Simulation summary

InGaZnO4 (amorphous, low density, 4.75 g/cm³), Ga atom (bonded to 4 O; 3.25 Å from the defect) at interstitial H (charge -1; as a hydroxyl; nearest metals Ga at 2.4 Å, Zn at 2.6 Å, In at 2.6 Å, Ga at 3.0 Å and Ga at 3.1 Å) by r2SCAN meta-GGA (remark: such values missed their lab check; a learned potential made the glass; metals trap two of the electrons, and in HSE06 such forms are almost never as stable as charge +1; includes a lasting rearrangement of the glass) => quadrupole coupling C_Q of ⁷¹Ga 28.3 MHz, field-gradient asymmetry η 0.75
In–P bond cleavage in In(OH)2(H2O)-PH2 (a cluster model of InP) by HBr in aqueous solution, 3 more waters included explicitly, 1 mol dm⁻³ etchant with its components already associated, metal first takes up the new ligand by ωB97M-V/SMD//B3LYP-D4 (remark: this method missed its lab check; includes the metal's uptake of water; the metal may hold too few waters) => Gibbs energy of the reactant complex relative to the separated reactants (25 °C) -56.1 kJ/mol, Gibbs energy of the first transition state relative to the separated reactants (In-Br forms, 25 °C) -36.9 kJ/mol, Gibbs energy of the intermediate relative to the separated reactants (with the bond whole and a new group other than water on the metal, 25 °C) -64.0 kJ/mol, Gibbs energy of the second transition state relative to the separated reactants (In-O forms, In-P breaks and H transfer, 25 °C) 56.5 kJ/mol, Gibbs energy of the product complex relative to the separated reactants (25 °C) -40.2 kJ/mol
Ta in Im-3m, in shear on (110) along [1-11], other stresses relaxed by r2SCAN meta-GGA => strain energy (at 1.4% shear strain) 0.6 meV/atom, strain energy (at 3.5% shear strain) 3.9 meV/atom, strain energy (at 7% shear strain) 16.0 meV/atom, strain energy (at 10.5% shear strain) 34.3 meV/atom, strain energy (at 11.4% shear strain) 39.4 meV/atom
gas-phase dissociative electron attachment e⁻ + RuMeF2 → RuF2⁻ + CH3 by PBE0-D3(BJ)//ωB97X-D3(BJ) (remark: not checked against measurements) => thermochemical threshold energy at 0 K 0.19 eV
the gas-phase reaction CrO2(OtBu)2 → CrO2(OH)(OtBu) + Me2C=CH2 by ωB97M(2)//PBE0-D3(BJ) (remark: not checked against measurements) => reaction enthalpy at 298 K 89.7 kJ/mol
amorphous In-Ga-Zn oxide (In:Ga:Zn = 4:1:1), O atom (bonded to 2 In and 1 Ga; 3.66 Å from the defect) at an O vacancy (charge 0; the missing O was bonded to 3 In and 1 Ga; nearest metals Ga at 1.5 Å, In at 1.8 Å, In at 2.3 Å, In at 2.8 Å and In at 3.8 Å) by r2SCAN meta-GGA (remark: not checked against measurements; a learned potential made the glass; with the core hole its sign may differ) => initial-state O 1s binding-energy shift (relative to its element's mean in the defect-free film) -0.16 eV, initial-state O 1s binding-energy shift (relative to the same atom without the defect) -0.01 eV
OH-terminated α-cristobalite SiO2(101) bearing 4.9 single Si–OH groups per square nanometer, surface O atom (bonded to Si, and to Ta of the adsorbate; 0.1 Å above the adsorbate-free surface's top heavy atom) beside reacted Ta(NtBu)(NMe2)3 (turned into C10H29N4Ta (with H2 from the slab, on O)), surface concentration Γ = 0.61 nm⁻² by r²SCAN+rVV10 (remark: other products may be lower) => bond length O-Si 1.60 Å, bond length O-Ta (to the adsorbate) 1.96 Å
decomposition SiCl2F2* → SiCl2F* + F* over Si-terminated PtSi(011), indexed with b < a < c by RPBE//rev-vdW-DF2 => energy of the transition state relative to the gas-phase reactant 1.21 eV
hafnium-doped wurtzite Al0.75Sc0.25N (12.5% of the cation sites) with 4.17% compensating cation vacancies, zero pressure, one Al28Sc12Hf6N48 SQS, single-domain state by DFT-LDA (remark: not checked against measurements) => elastic constant C11 284 GPa, elastic constant C12 168 GPa, elastic constant C13 134 GPa, elastic constant C33 171 GPa, elastic constant C44 112 GPa
hydroxyl-covered (0001) face of alpha-Al2O3 with 15.3 bridged OH groups/nm², band of the O-H stretch of weakly hydrogen-bonded OH bonded to two Al (3 modes per cell) at the reacting site after the step O-H* + HfCl4 → O-HfCl3* + HCl, 1.4 nm² per periodic cell by DFT (PBEsol) (remark: such values missed their lab check in r2SCAN+rVV10; the product may have lower forms) => harmonic wavenumber (intensity-weighted mean) 3541 cm-1
HfZrO4 in Pc, nearest-neighbor H_{i}–O_{i} pair, polar orthorhombic phase, Hf and Zr in alternate (001) planes, charge -1, at a 3-fold site of O, C1 symmetry, local vibrational mode: the 3rd highest of 3 found about its light atoms, a bend or wag of H across its bond to O by HSE06 at r²SCAN's lattice (remark: further local modes may be missing) => harmonic wavenumber 920 cm-1
amorphous 2:3:1 indium-gallium-zinc oxide, Zn atom (bonded to 4 O; 2.89 Å from the defect) at an O vacancy (charge +2; the missing O was bonded to 1 In, 1 Ga and 1 Zn; nearest metals In at 2.8 Å, Zn at 2.9 Å, Ga at 3.1 Å, In at 3.3 Å and Ga at 3.5 Å) by r2SCAN meta-GGA (remark: such values missed their lab check; a learned potential made the glass; includes a lasting rearrangement of the glass) => quadrupole coupling C_Q of ⁶⁷Zn 32.2 MHz, field-gradient asymmetry η 0.26
rutile TiO2 with 2 Sc for Ti and 1 O vacancy in 8 formula units, lowest arrangement found, (110) film clamped to the lattice of RuO2, space group Imm2, the ideal rutile cell's axes a ≤ b, single domain at 0 K and fixed strain by DFT (PBEsol) (remark: the same calculation in r2SCAN+rVV10 missed its lab check; for one orientation of the dopants; undoped rutile TiO2 comes out much too soft) => permittivity between fields of ±1 MV/cm (normal to the film) 18.3, polarization induced by 1 MV/cm (normal to the film, in the stiffer sense) 1.52 μC/cm², energy density stored at 1 MV/cm (normal to the film, in the stiffer sense) 0.76 J/cm³
reaction Ti(HN(CH3)2)(N(CH3)2)2(NH2)(Cp)* → Ti(N(CH3)2)2(NH2)(Cp)* + HN(CH3)2* on N/Ti-terminated TiN(100) by r²SCAN+rVV10//rev-vdW-DF2 (remark: the same calculation in rev-vdW-DF2 missed its lab check) => activation barrier from the adsorbed reactant 0.06 eV
dissociative electron attachment to gas-phase RuCl3(OH) forming OH⁻ and RuCl3 by ωB97M-V//ωB97X-D3(BJ) (remark: not checked against measurements) => thermochemical threshold energy at 0 K 0.88 eV
quartz-type GeO2, point defect P_{Ge}, most stable geometry for each charge state by HSE06 hybrid DFT (remark: not checked against measurements) => lowest principal value of the elastic dipole (positive if it expands the crystal) (charge +1, Fermi level at the valence band top) -4.2 eV, middle principal value of the elastic dipole (positive if it expands the crystal) (charge +1, Fermi level at the valence band top) -2.7 eV, highest principal value of the elastic dipole (positive if it expands the crystal) (charge +1, Fermi level at the valence band top) -1.7 eV